HSE06 predicts that Cs2TlCuSiTe4 (P2_12_12_1, #19) has a formation energy of -0.63 eV/atom.

r²SCAN gives Co4RuBe20Al4Si (R3m, #160) a formation energy of -0.33 eV/atom.

r²SCAN gives LiMgScWN4 (Pc, #7) a formation energy of -1.22 eV/atom.

r2SCAN+rVV10 predicts that Mg3BN3 (P63/mmc) has a formation energy of -1.06 eV/atom.

r²SCAN gives Na4GaVO4 (R-3m) a formation energy of -1.69 eV/atom.

r2SCAN+rVV10 gives KPd2Se3 (P-3m1) a formation energy of -0.67 eV/atom.

r²SCAN gives MnSn2Sb3Te2 (R-3m) a formation energy of -0.14 eV/atom.

r²SCAN predicts that Tm7S9 (R-3, #148) has a formation energy of -2.34 eV/atom.

r²SCAN predicts that La3AuIn2 (P-3m1, #164) has a formation energy of -0.66 eV/atom.

r²SCAN predicts that magnesium peroxide (Pa-3, #205) has a formation energy of -1.87 eV/atom. In the lab, MgO2 (Pa-3) shows a formation enthalpy of -2.152 eV/atom (298 K).

r²SCAN gives AlSi3O2N4H (Amm2) a formation energy of -1.64 eV/atom.

r²SCAN predicts that Be2SeS (P-4m2) has a formation energy of -1.07 eV/atom.